DFT results

When Y8Si in Pbcm is calculated with DFT (r2SCAN), the magnetic moment is 0.48 μB per atom.
When Li2Hg2Te3 in R-3m is calculated with optB86b-vdW, the magnetic moment is 0.00 μB per atom.
We ran r2SCAN+rVV10 on NaTlBr4 in P21/c and found that its magnetic moment is 0.00 μB per atom.
We ran r2SCAN+rVV10 on CuAl2SbO6 in P63/mcm and found that its magnetic moment is 0.00 μB per atom.
We ran r2SCAN+rVV10 on Ti(CO3)2 (titanium(IV) carbonate) in P63/mmc and found that its magnetic moment is 0.00 μB per atom.
We ran r2SCAN+U on Ni2ZrO4 in P1 and found that its magnetic moment is 0.19 μB per atom.
When CrAgAl2 in P4/mmm is calculated with DFT (r2SCAN), the magnetic moment is 0.29 μB per atom.
We ran DFT (r2SCAN) on CsPbBi in P212121 and found that its magnetic moment is 0.00 μB per atom.
We ran r2SCAN+rVV10 on Y2VTe5 in Cmcm (remark: the magnetic order is undecided) and found that its magnetic moment is 0.30 μB per atom.
We ran DFT (r2SCAN) on LaScC2 in C2/m and found that its magnetic moment is 0.00 μB per atom.
We ran DFT-PBEsol on Co2RhSb3 in P63/mmc and found that its magnetic moment is 0.00 μB per atom.
We ran r2SCAN+rVV10 on InSnSiSb in Pm and found that its magnetic moment is 0.00 μB per atom.
We ran DFT (r2SCAN) on SrFeCuAs2 in P3m1 and found that its magnetic moment is 0.00 μB per atom.
We ran DFT (r2SCAN) on Mn4Rh4C in I4/mmm and found that its magnetic moment is 0.11 μB per atom.
When InGe3N3 in P63/m is calculated with DFT (r2SCAN), the magnetic moment is 0.00 μB per atom.
When Co2Ga in I4/mmm is calculated with DFT (r2SCAN), the magnetic moment is 1.08 μB per atom.
When SrHfTa2O6 in Pmmm is calculated with r2SCANh, the magnetic moment is 0.00 μB per atom.
We ran DFT (r2SCAN) on Ag2NbO3 in P21/c and found that its magnetic moment is 0.00 μB per atom.
We ran HSEsol on LiBaAs in P-6m2 and found that its magnetic moment is 0.00 μB per atom.
We ran DFT (r2SCAN) on Sr3VSb3 in I-4m2 (remark: the magnetic order is undecided) and found that its magnetic moment is 0.00 μB per atom.
When AlV2O4 in I-4m2 is calculated with hybrid DFT (HSE06), the magnetic moment is 0.00 μB per atom.
When In2N in R3m is calculated with DFT (r2SCAN), the magnetic moment is 0.00 μB per atom.
When Rh3Ir2O7 in P3 is calculated with DFT (r2SCAN) (remark: the magnetic order is undecided), the magnetic moment is 0.12 μB per atom.
When SrYGaTe4 in P-1 is calculated with DFT (r2SCAN), the magnetic moment is 0.00 μB per atom.
We ran DFT (r2SCAN) on Y2MgCo5Ni4 in R3m (remark: the magnetic order is undecided) and found that its magnetic moment is 0.72 μB per atom.
When Ni2Cr2Se5 in C2/m is calculated with r2SCAN+rVV10 (remark: the magnetic order is undecided), the magnetic moment is 0.17 μB per atom.
When Rb6Cu2Pd7S12 in P2/m is calculated with r2SCAN+rVV10, the magnetic moment is 0.00 μB per atom.
When RuV2O5 in P1 is calculated with r2SCAN+U, the magnetic moment is 0.25 μB per atom.
We ran r2SCAN+U on MgFeV4O12 in P2/m (remark: the magnetic order is undecided) and found that its magnetic moment is 0.00 μB per atom.
When Cr2Se2S in P-1 is calculated with r2SCAN+rVV10 (remark: the magnetic order is undecided), the magnetic moment is 0.00 μB per atom.
When MgGa2GeO6 in R-3m is calculated with DFT (r2SCAN), the magnetic moment is 0.00 μB per atom.
We ran DFT (r2SCAN) on Mn3Au in P63/mmc and found that its magnetic moment is 0.95 μB per atom.